Relaxed structures from a DFT study of these cases:
- a Ga dangling bond (backed by two As and one O) with added OH near the interface of Al2O3 on Ga-terminated GaAs(001)
- a Ga dangling bond (backed by two As and one O) near the interface of Al2O3 on Ga-terminated GaAs(001)

They can include metastable forms and reference structures, such as a clean host or a free molecule. Learned potentials proposed many of the starting structures, and made any amorphous part.

A periodic cell (Al56As48Ga56H2O96), relaxed in r2SCAN:
258
Lattice="11.3358 0 0 0 11.3358 0 -0.0466 0.1965 31.2178" pbc="T T T"
Ga 8.664 8.684 0.153
Ga 2.609 8.785 0.229
Ga 8.143 2.771 0.287
O 1.735 4.076 0.255
Ga 5.786 5.519 0.315
Ga 0.211 11.156 0.405
Ga 5.271 0.46 0.489
Ga 2.879 2.904 0.981
As 9.824 4.29 1.386
As 1.271 7.136 1.475
As 7.068 7.262 1.49
As 4.111 10.045 1.71
As 9.882 10.025 1.758
As 1.365 1.333 1.934
As 6.965 1.448 1.88
As 4.378 4.443 1.956
Ga 8.466 5.735 2.919
Ga 11.223 2.956 2.994
Ga 2.7 5.832 3.045
Ga 5.617 8.6 3.011
Ga 11.307 8.509 3.064
Ga 8.453 0.04 3.21
Ga 5.705 2.961 3.334
Ga 2.803 11.335 3.313
As 9.855 1.554 4.513
As 1.334 4.337 4.455
As 9.855 7.11 4.455
As 4.17 7.218 4.468
As 7.005 9.95 4.54
As 4.215 1.502 4.624
As 7.142 4.426 4.571
As 1.33 9.912 4.588
Ga 11.268 0.088 5.918
Ga 2.744 2.938 5.945
Ga 11.276 5.736 5.913
Ga 5.599 5.794 5.9
Ga 8.452 8.527 5.918
Ga 5.634 0.069 5.995
Ga 8.481 2.946 5.98
Ga 2.792 8.566 5.984
As 4.197 4.359 7.326
As 9.858 9.989 7.322
As 1.345 1.491 7.358
As 7.051 1.518 7.371
As 9.888 4.342 7.386
As 1.355 7.147 7.36
As 7.014 7.162 7.365
As 4.195 9.997 7.388
Ga 2.771 0.079 8.789
Ga 8.468 0.076 8.757
Ga 5.6 2.932 8.765
Ga 11.274 2.903 8.79
Ga 8.434 5.739 8.782
Ga 2.792 5.757 8.769
Ga 5.616 8.589 8.796
Ga 11.283 8.595 8.77
As 4.199 1.499 10.182
As 9.861 1.474 10.208
As 1.373 4.33 10.153
As 7.017 4.327 10.213
As 4.182 7.187 10.207
As 9.845 7.182 10.175
As 1.361 9.997 10.225
As 7.052 10.017 10.173
Ga 11.299 5.764 11.543
Ga 5.64 0.083 11.59
Ga 2.756 2.911 11.57
Ga 8.409 2.86 11.625
Ga 5.611 5.785 11.617
Ga 8.44 8.601 11.609
Ga 11.29 0.089 11.653
Ga 2.777 8.587 11.678
As 4.149 4.342 12.949
As 9.898 4.312 12.915
As 1.38 1.532 13.048
As 1.328 7.123 13.047
As 6.988 7.251 13.041
As 4.258 10.033 13.039
As 6.994 1.454 13.097
As 9.877 9.973 13.051
Ga 8.489 5.758 14.236
Ga 2.887 0.161 14.431
Ga 5.49 2.944 14.397
Ga 11.277 2.983 14.434
Ga 2.777 5.697 14.442
Ga 11.308 8.585 14.496
Ga 8.432 11.312 14.496
Ga 5.546 8.605 14.595
As 6.993 4.441 15.567
As 9.871 1.49 15.795
As 9.832 7.042 15.818
As 1.583 9.97 15.772
As 4.001 7.185 15.892
As 4.119 1.646 15.983
As 1.356 4.315 15.952
As 7.084 9.953 16.086
Ga 8.223 2.895 16.881
Ga 0.223 0.193 16.968
Ga 5.621 5.813 17.037
Ga 5.811 0.399 17.22
Ga 0.161 5.981 17.317
Ga 8.208 8.018 17.342
Ga 2.378 2.723 17.599
Ga 2.645 8.583 17.679
O 6.992 1.784 17.877
O 6.665 7.153 17.946
O 0.901 7.684 17.898
H 5.036 4.745 18.031
O 1.287 1.24 18.183
O 8.703 3.702 18.445
O 11.163 10.411 18.421
O 4.313 8.399 18.636
O 4.783 11.237 18.686
Al 11.104 8.706 18.811
O 11.251 5.091 18.92
O 9.427 8.007 18.858
O 2.825 3.889 18.992
O 2.315 9.985 19.213
Al 7.541 2.436 19.492
Al 5.817 7.622 19.533
Al 1.114 11.294 19.553
Al 10.026 3.879 19.67
Al 4.019 9.755 19.782
Al 5.206 0.794 20.106
O 6.386 3.782 20.074
Al 4.382 4.051 20.075
Al 1.381 4.758 20.12
O 4.915 6.063 20.211
O 6.918 0.76 20.311
O 9.13 2.311 20.301
O 0.339 3.173 20.34
O 1.877 6.607 20.277
O 7.339 6.914 20.397
O 6.073 9.312 20.424
Al 8.88 7.691 20.579
O -0.019 8.605 20.588
O 4.349 2.237 20.691
Al 7.234 5.201 20.801
O 10.895 11.285 20.768
O 9.046 4.917 20.854
O 1.855 0.888 20.997
Al 3.462 6.703 21.032
O 8.736 9.37 21.113
O 3.831 8.453 21.157
Al 7.33 10.503 21.195
O 4.28 11.02 21.183
Al 9.736 1.131 21.348
O 3.075 4.659 21.264
Al 0.572 7.079 21.411
Al 10.405 9.808 21.595
Al 0.896 2.214 21.663
O 0.312 5.295 21.653
Al 3.384 1.19 21.824
O 9.888 7.139 22.046
O 8.565 0.247 22.222
Al 5.012 9.285 22.247
Al 9.992 5.265 22.391
O 6.756 5.21 22.517
O 10.766 1.851 22.613
O 2.165 2.743 22.813
O 6.467 10.333 22.836
O 3.541 6.556 22.905
Al 2.972 4.487 23.022
O 1.048 7.687 23.021
O 6.032 7.877 23.025
O 6.668 2.11 23.251
O 9.018 3.857 23.305
Al 5.386 6.189 23.313
O 10.751 9.697 23.33
O 3.979 0.85 23.462
Al 7.227 3.794 23.497
O 4.623 4.371 23.605
O 3.713 9.409 23.605
Al 7.655 0.347 23.75
Al 10.644 7.628 23.832
Al 2.644 7.917 23.796
Al 9.84 2.46 23.996
O 10.63 5.829 24.026
Al 7.137 8.859 24.081
O 1.48 0.694 24.286
Al 5.332 1.619 24.27
O 2.023 4.452 24.55
Al 0.365 10.676 24.496
Al 3.065 10.897 24.466
Al 1.538 2.578 24.613
O 8.24 10.191 24.568
O 8.768 7.81 24.68
O 8.757 1.398 24.833
O 11.157 3.09 24.95
O 1.751 9.698 25.037
O 6.81 4.207 25.147
O 5.295 6.283 25.067
O 6.417 0.498 25.205
Al 4.998 4.453 25.392
Al 10.87 4.806 25.396
O 4.68 2.647 25.515
O 2.324 7.186 25.471
Al 9.467 9.387 25.522
O 11.011 8.171 25.58
O 6.107 8.953 25.614
O 10.583 10.782 25.843
O 3.981 11.394 25.941
Al 2.244 5.462 26.013
Al 1.328 8.461 26.244
O 9.386 5.123 26.327
Al 5.852 7.33 26.331
Al 7.793 1.15 26.412
O 2.036 2.334 26.369
Al 5.641 10.521 26.365
Al 8.959 7.087 26.5
Al 3.699 1.733 26.602
O 3.755 4.864 26.643
Al 7.598 4.563 26.7
O 0.624 5.244 26.734
O 7.334 6.493 26.81
O 7.921 2.78 27.04
O 8.854 8.891 27.104
O 4.616 7.221 27.578
Al 10.559 11.112 27.583
O 6.682 11.483 27.603
O 9.071 0.689 27.803
Al 0.869 2.275 27.778
O 6.056 4.518 27.802
O 2.097 8.989 27.773
O 4.828 9.829 27.845
O 0.789 0.512 27.912
O 10.683 3.156 27.961
O 9.949 6.906 27.993
Al 10.415 5.165 28.091
O 4.347 1.664 28.218
Al 4.517 5.528 28.257
Al 9.026 2.651 28.421
Al 3.757 8.52 28.395
O 11.015 9.69 28.497
O 8.644 4.504 28.761
Al 9.663 8.54 28.756
Al 4.821 11.301 28.774
Al 1.429 10.346 28.905
O 1.871 2.828 29.117
O 3.059 5.359 29.139
Al 7.681 11.433 29.197
Al 6.965 4.865 29.286
O 3.031 11.276 29.318
Al 3.138 1.708 29.539
O 0.114 5.337 29.577
O 5.706 6.051 29.722
O 8.421 9.832 29.711
Al 1.723 4.557 29.794
O 8.282 1.848 29.891
O 3.571 8.446 30.081
O 6.01 11.44 30.08
O 10.811 0.954 30.221
H 9.896 1.214 30.399
O 9.792 7.718 30.466
O 1.201 10.092 30.699
O 6.891 4.229 30.922
O 3.95 1.966 31.059
Ga 10.869 6.253 31.129

A periodic cell (Al56As48Ga56H2O96), relaxed in r2SCAN:
258
Lattice="11.3358 0 0 0 11.3358 0 -0.0466 0.1965 31.2178" pbc="T T T"
Ga 8.161 2.712 0.238
O 1.645 3.934 0.216
Ga 8.664 8.697 0.15
Ga 2.561 8.827 0.23
Ga 5.815 5.513 0.315
Ga 0.224 11.277 0.438
Ga 5.261 0.452 0.491
Ga 2.875 2.882 0.992
As 9.815 4.274 1.376
As 1.257 7.147 1.464
As 7.077 7.268 1.492
As 4.1 10.042 1.715
As 9.89 10.068 1.725
As 6.959 1.452 1.87
As 4.362 4.456 1.93
As 1.401 1.341 2.039
Ga 8.471 5.732 2.912
Ga 11.222 2.979 3.014
Ga 2.7 5.85 3.041
Ga 11.295 8.533 3.043
Ga 5.619 8.6 3.008
Ga 8.449 0.048 3.198
Ga 5.697 2.972 3.311
Ga 2.838 11.314 3.366
As 9.856 7.122 4.443
As 9.849 1.559 4.513
As 1.339 4.358 4.461
As 4.172 7.223 4.469
As 7.008 9.956 4.535
As 4.237 1.513 4.639
As 7.136 4.428 4.56
As 1.325 9.901 4.598
Ga 11.265 0.092 5.916
Ga 2.747 2.946 5.945
Ga 5.6 5.796 5.897
Ga 11.278 5.755 5.912
Ga 8.451 8.53 5.912
Ga 5.65 0.075 6.003
Ga 8.475 2.95 5.975
Ga 2.791 8.562 5.991
As 4.2 4.363 7.328
As 9.859 9.991 7.321
As 1.345 1.496 7.353
As 7.059 1.523 7.38
As 9.887 4.35 7.376
As 1.357 7.149 7.371
As 7.015 7.165 7.361
As 4.199 10.001 7.384
Ga 2.772 0.083 8.785
Ga 8.474 0.077 8.76
Ga 5.602 2.935 8.767
Ga 11.273 2.909 8.782
Ga 8.436 5.742 8.779
Ga 2.795 5.757 8.773
Ga 5.617 8.591 8.793
Ga 11.283 8.601 8.771
As 4.2 1.501 10.181
As 9.866 1.478 10.207
As 1.374 4.33 10.151
As 7.021 4.331 10.212
As 4.185 7.189 10.207
As 9.846 7.184 10.173
As 1.364 10.002 10.223
As 7.054 10.018 10.171
Ga 11.301 5.765 11.54
Ga 5.642 0.083 11.587
Ga 2.756 2.911 11.568
Ga 8.411 2.861 11.623
Ga 5.614 5.787 11.616
Ga 8.441 8.602 11.607
Ga 11.294 0.093 11.652
Ga 2.78 8.589 11.676
As 4.152 4.342 12.946
As 9.901 4.313 12.913
As 1.384 1.532 13.049
As 1.331 7.124 13.043
As 6.991 7.252 13.04
As 4.262 10.033 13.037
As 9.88 9.974 13.047
As 6.997 1.454 13.094
Ga 8.492 5.758 14.233
Ga 2.891 0.161 14.429
Ga 5.493 2.944 14.394
Ga 11.279 2.983 14.433
Ga 2.779 5.697 14.438
Ga 11.311 8.586 14.492
Ga 8.435 11.311 14.492
Ga 5.549 8.605 14.593
As 6.997 4.439 15.564
As 9.874 1.489 15.792
As 9.836 7.041 15.813
As 1.586 9.968 15.769
As 1.36 4.313 15.949
As 4.005 7.183 15.889
As 4.123 1.645 15.981
As 7.088 9.951 16.083
Ga 8.224 2.893 16.879
Ga 0.226 0.19 16.963
Ga 5.624 5.81 17.034
Ga 5.815 0.396 17.216
Ga 0.164 5.978 17.313
Ga 8.211 8.015 17.337
Ga 2.381 2.72 17.595
Ga 2.65 8.579 17.674
O 6.994 1.781 17.875
O 6.669 7.15 17.942
O 0.905 7.68 17.892
H 5.039 4.74 18.027
O 1.29 1.236 18.178
O 8.706 3.699 18.443
O 11.166 10.408 18.417
O 4.318 8.396 18.633
O 4.787 11.231 18.682
Al 11.107 8.701 18.803
O 11.254 5.088 18.916
O 9.431 8.002 18.853
O 2.827 3.886 18.99
O 2.318 9.98 19.209
Al 7.544 2.433 19.49
Al 5.822 7.618 19.529
Al 1.119 11.291 19.548
Al 10.03 3.876 19.666
Al 4.021 9.75 19.779
Al 5.21 0.789 20.101
O 6.391 3.779 20.073
Al 4.389 4.047 20.069
Al 1.386 4.753 20.113
O 4.922 6.059 20.204
O 6.922 0.756 20.308
O 9.134 2.306 20.298
O 0.343 3.169 20.334
O 1.884 6.6 20.271
O 7.344 6.909 20.394
O 6.076 9.306 20.425
Al 8.884 7.686 20.574
O -0.015 8.598 20.58
O 4.354 2.233 20.684
Al 7.237 5.198 20.801
O 10.899 11.282 20.764
O 9.05 4.911 20.853
O 1.86 0.885 20.992
Al 3.469 6.695 21.029
O 8.74 9.366 21.105
O 3.834 8.446 21.154
Al 7.334 10.5 21.194
O 4.283 11.016 21.178
Al 9.74 1.127 21.346
O 3.088 4.656 21.262
Al 0.579 7.073 21.402
O 0.317 5.29 21.647
Al 10.408 9.802 21.583
Al 0.901 2.21 21.656
Al 3.389 1.188 21.818
O 9.893 7.133 22.042
O 8.569 0.243 22.219
Al 5.021 9.278 22.24
Al 9.998 5.258 22.387
O 6.76 5.208 22.519
O 10.771 1.849 22.61
O 2.171 2.741 22.804
O 6.471 10.329 22.832
O 3.548 6.551 22.903
Al 2.984 4.485 23.02
O 1.056 7.681 23.012
O 6.036 7.87 23.026
O 6.676 2.11 23.253
O 9.023 3.854 23.307
Al 5.391 6.184 23.321
O 10.754 9.686 23.316
O 3.988 0.852 23.456
Al 7.232 3.795 23.502
O 4.631 4.37 23.613
O 3.725 9.406 23.597
Al 7.661 0.343 23.749
Al 10.652 7.617 23.821
Al 2.652 7.918 23.787
Al 9.845 2.457 23.996
O 10.64 5.821 24.021
Al 7.138 8.853 24.081
O 1.488 0.686 24.265
Al 5.34 1.62 24.27
O 2.037 4.444 24.548
Al 0.376 10.667 24.468
Al 3.077 10.894 24.454
Al 1.544 2.571 24.599
O 8.244 10.184 24.56
O 8.771 7.802 24.676
O 8.765 1.39 24.831
O 11.165 3.086 24.949
O 1.759 9.689 25.015
O 5.29 6.283 25.077
O 6.424 0.496 25.204
O 6.815 4.211 25.151
Al 5.002 4.453 25.406
Al 10.875 4.804 25.397
O 4.687 2.647 25.518
O 2.333 7.184 25.464
Al 9.475 9.376 25.502
O 11.018 8.165 25.567
O 6.111 8.95 25.617
O 10.598 10.77 25.816
O 3.987 11.39 25.934
Al 2.252 5.461 26.005
Al 1.333 8.459 26.227
O 9.392 5.13 26.325
Al 5.849 7.33 26.342
Al 7.799 1.152 26.416
O 2.038 2.308 26.352
Al 5.649 10.521 26.366
Al 8.961 7.087 26.499
Al 3.707 1.726 26.598
Al 7.608 4.557 26.705
O 3.754 4.863 26.662
O 0.635 5.242 26.73
O 7.335 6.496 26.814
O 7.946 2.782 27.035
O 8.87 8.9 27.094
Al 10.546 11.092 27.544
O 4.608 7.223 27.59
O 6.687 11.482 27.605
Al 0.865 2.281 27.748
O 9.086 0.689 27.798
O 6.065 4.513 27.807
O 2.078 9.006 27.757
O 4.823 9.828 27.839
O 0.739 0.529 27.944
O 10.687 3.165 27.958
O 9.949 6.91 27.994
Al 10.407 5.162 28.094
O 4.359 1.664 28.213
Al 4.533 5.528 28.277
Al 9.038 2.62 28.435
Al 3.737 8.531 28.387
O 10.999 9.709 28.519
O 8.659 4.5 28.764
Al 9.656 8.544 28.757
Al 4.817 11.297 28.771
Al 1.416 10.365 28.908
O 1.884 2.84 29.069
O 3.103 5.344 29.206
Al 7.673 11.452 29.215
Al 6.982 4.85 29.293
O 3.018 11.287 29.291
Al 3.141 1.717 29.522
O 0.125 5.348 29.57
O 5.737 6.056 29.723
O 8.418 9.84 29.709
O 8.183 1.849 29.84
Al 1.728 4.553 29.785
O 3.506 8.485 30.069
O 5.989 11.414 30.087
O 10.905 1.38 30.437
O 9.785 7.72 30.465
H 0.012 2.212 30.657
O 1.161 10.173 30.707
O 6.914 4.225 30.933
O 3.931 1.953 31.057
Ga 10.854 6.249 31.126

A periodic cell (Al56As48Ga56H2O96), relaxed in r2SCAN:
258
Lattice="11.3358 0 0 0 11.3358 0 -0.0466 0.1965 31.2178" pbc="T T T"
O 1.601 3.72 0.076
Ga 8.678 8.729 0.14
Ga 8.141 2.732 0.241
Ga 2.61 8.728 0.237
Ga 5.813 5.543 0.294
Ga 5.204 0.472 0.469
Ga 0.546 11.23 0.554
Ga 2.876 2.844 1
As 9.819 4.277 1.369
As 1.253 7.11 1.474
As 7.092 7.286 1.487
As 9.932 10.164 1.649
As 4.094 10.036 1.726
As 6.922 1.458 1.848
As 4.342 4.468 1.891
As 1.451 1.382 2.248
Ga 8.474 5.743 2.906
Ga 5.624 8.605 3.007
Ga 11.292 8.566 3.004
Ga 11.184 3.007 3.074
Ga 2.695 5.838 3.058
Ga 8.446 0.067 3.166
Ga 5.682 2.992 3.29
Ga 2.903 11.282 3.458
As 9.862 7.148 4.422
As 9.818 1.562 4.53
As 1.339 4.369 4.491
As 7.128 4.438 4.547
As 4.173 7.223 4.467
As 7.021 9.966 4.523
As 1.32 9.884 4.612
As 4.277 1.53 4.676
Ga 11.26 0.093 5.915
Ga 5.599 5.8 5.896
Ga 11.277 5.786 5.915
Ga 8.454 8.539 5.906
Ga 5.684 0.082 6.02
Ga 2.749 2.944 5.962
Ga 8.453 2.964 5.982
Ga 2.79 8.549 6.001
As 4.201 4.37 7.334
As 9.856 9.995 7.324
As 1.339 1.496 7.354
As 7.067 1.533 7.405
As 9.88 4.367 7.366
As 1.356 7.154 7.389
As 7.014 7.174 7.355
As 4.202 10.007 7.376
Ga 2.771 0.084 8.782
Ga 8.481 0.082 8.772
Ga 5.596 2.942 8.778
Ga 11.265 2.92 8.774
Ga 2.794 5.758 8.783
Ga 8.431 5.751 8.777
Ga 5.615 8.597 8.79
Ga 11.279 8.61 8.779
As 4.191 1.504 10.181
As 9.868 1.489 10.21
As 1.366 4.332 10.15
As 7.018 4.34 10.213
As 4.183 7.197 10.207
As 9.839 7.19 10.174
As 1.362 10.01 10.226
As 7.049 10.023 10.17
Ga 11.295 5.77 11.538
Ga 5.635 0.087 11.586
Ga 2.747 2.913 11.569
Ga 8.406 2.868 11.623
Ga 5.608 5.794 11.617
Ga 8.434 8.608 11.608
Ga 11.292 0.102 11.655
Ga 2.776 8.595 11.677
As 4.143 4.348 12.941
As 9.895 4.319 12.911
As 1.323 7.129 13.039
As 6.983 7.259 13.039
As 4.255 10.04 13.037
As 9.872 9.982 13.044
As 1.378 1.539 13.052
As 6.989 1.46 13.091
Ga 8.484 5.763 14.228
Ga 2.884 0.166 14.43
Ga 5.482 2.948 14.39
Ga 11.271 2.989 14.432
Ga 2.771 5.702 14.435
Ga 11.302 8.591 14.487
Ga 8.425 11.317 14.49
Ga 5.539 8.61 14.594
As 6.986 4.446 15.555
As 9.863 1.496 15.787
As 9.824 7.05 15.805
As 1.576 9.972 15.764
As 1.35 4.32 15.945
As 3.993 7.189 15.886
As 4.114 1.651 15.979
As 7.076 9.959 16.081
Ga 8.211 2.899 16.871
Ga 0.213 0.195 16.955
Ga 5.612 5.813 17.028
Ga 5.8 0.401 17.219
Ga 0.15 5.987 17.302
Ga 8.197 8.02 17.331
Ga 2.367 2.725 17.592
Ga 2.635 8.588 17.674
O 6.982 1.786 17.865
O 6.656 7.154 17.934
O 0.891 7.687 17.884
H 5.024 4.736 18.01
O 1.28 1.238 18.167
O 8.684 3.713 18.431
O 11.154 10.413 18.41
O 4.306 8.405 18.623
O 4.768 11.241 18.682
O 9.415 8.007 18.845
Al 11.092 8.706 18.795
O 11.232 5.102 18.904
O 2.81 3.892 18.986
O 2.306 9.981 19.201
Al 7.523 2.438 19.482
Al 5.804 7.625 19.52
Al 1.108 11.293 19.538
Al 10.007 3.886 19.653
Al 4.01 9.755 19.777
Al 5.187 0.795 20.106
O 6.369 3.783 20.062
Al 4.375 4.049 20.064
Al 1.364 4.761 20.099
O 4.909 6.063 20.183
O 6.9 0.764 20.3
O 9.117 2.309 20.278
O 0.325 3.176 20.306
O 1.872 6.601 20.263
O 7.322 6.92 20.39
O 6.055 9.316 20.414
Al 8.864 7.693 20.566
O -0.027 8.603 20.57
O 4.333 2.24 20.682
O 9.022 4.918 20.84
Al 7.206 5.207 20.793
O 10.882 11.286 20.76
O 1.846 0.89 20.97
Al 3.46 6.689 21.022
O 3.823 8.442 21.146
O 8.723 9.376 21.091
Al 7.313 10.507 21.188
O 4.26 11.021 21.181
Al 9.715 1.131 21.332
O 3.086 4.668 21.259
Al 0.564 7.077 21.392
Al 0.878 2.211 21.625
O 0.293 5.293 21.628
Al 10.391 9.802 21.572
Al 3.365 1.201 21.824
O 9.874 7.14 22.027
O 8.543 0.255 22.212
Al 4.997 9.282 22.24
Al 9.973 5.266 22.371
O 6.719 5.21 22.508
O 10.748 1.871 22.584
O 2.154 2.745 22.769
O 6.447 10.332 22.824
O 3.541 6.547 22.901
Al 2.977 4.492 23.016
O 1.044 7.681 23.001
O 6.011 7.878 23.037
O 6.641 2.119 23.26
O 8.993 3.864 23.29
Al 5.373 6.187 23.338
O 10.734 9.667 23.305
O 3.968 0.879 23.464
Al 7.201 3.801 23.496
O 4.607 4.356 23.649
O 3.694 9.411 23.586
Al 7.627 0.358 23.742
Al 10.632 7.626 23.81
Al 2.639 7.914 23.778
Al 9.818 2.466 23.972
O 10.617 5.829 24.003
Al 7.106 8.876 24.086
O 1.46 0.665 24.191
Al 5.312 1.638 24.304
Al 0.367 10.649 24.448
Al 1.516 2.558 24.538
O 1.999 4.453 24.519
O 8.226 10.196 24.545
Al 3.062 10.902 24.453
O 8.754 7.812 24.667
O 8.747 1.402 24.815
O 11.14 3.086 24.927
O 1.747 9.698 25.042
O 6.803 4.231 25.143
O 5.271 6.287 25.091
O 6.406 0.503 25.197
Al 4.99 4.452 25.446
Al 10.859 4.806 25.373
O 2.316 7.18 25.449
Al 9.452 9.386 25.486
O 4.702 2.646 25.594
O 11.002 8.162 25.562
O 6.091 8.974 25.63
O 10.582 10.774 25.787
O 3.973 11.397 25.926
Al 2.228 5.457 25.982
O 2.014 2.283 26.247
Al 1.32 8.444 26.227
O 9.382 5.136 26.311
Al 5.845 7.346 26.34
Al 7.793 1.155 26.397
Al 5.631 10.551 26.402
Al 8.956 7.095 26.481
Al 3.663 1.723 26.636
Al 7.596 4.574 26.693
O 3.714 4.877 26.679
O 0.614 5.236 26.713
O 7.332 6.507 26.807
O 7.902 2.79 27.025
O 8.855 8.907 27.079
Al 10.557 11.128 27.503
Al 0.853 2.332 27.64
O 4.608 7.243 27.582
O 6.74 11.481 27.573
O 9.114 0.735 27.773
O 6.033 4.536 27.787
O 2.042 8.941 27.791
O 0.743 0.562 27.911
O 10.662 3.173 27.949
O 4.791 9.863 27.869
O 9.938 6.92 27.983
Al 10.399 5.171 28.076
O 4.126 1.57 28.292
Al 4.501 5.559 28.28
Al 9.015 2.631 28.396
Al 3.736 8.527 28.403
O 10.961 9.745 28.511
O 8.634 4.507 28.74
Al 9.624 8.558 28.737
O 1.952 2.998 28.816
Al 1.354 10.279 28.938
Al 4.639 11.287 28.865
Al 7.629 11.444 29.196
Al 6.962 4.866 29.267
O 3.091 5.487 29.259
O 2.91 11.135 29.382
Al 2.727 1.586 29.624
O 0.123 5.368 29.552
Al 1.744 4.566 29.703
O 5.747 6.085 29.709
O 8.39 9.842 29.691
O 8.307 1.821 29.874
O 3.602 8.444 30.098
O 5.947 11.445 30.064
O 0.934 1.374 30.44
O 9.777 7.735 30.451
H 0.777 2.288 30.776
O 1.119 9.983 30.753
O 6.895 4.225 30.905
O 3.795 1.862 31.045
Ga 10.846 6.264 31.095
